Calculated properties

Compound & Space group & Method & Remark & Volume [Å³/atom] \\
\hline
MgScRhPd & #216 & PET-MAD-S 1.6 (machine-learned potential) & - & 16.0 \\
MnCo$_{4}$Al$_{5}$ & #123 & r²SCAN & doubtful & 11.7 \\